Compound	Symmetry	Method	Theoretical band gap [eV]
Sr2InNbO6	Fm-3m	PBE0	6.08